DFT results

HSE06 gives GdLuAs2 in #166 a computed electronic band gap of 0.00 eV.
r²SCAN predicts that CaGaSi in #109 has a Re ε_r at 633 nm wavelength of 4.2 and an imaginary part of the dielectric constant at a wavelength of 633 nm of 11.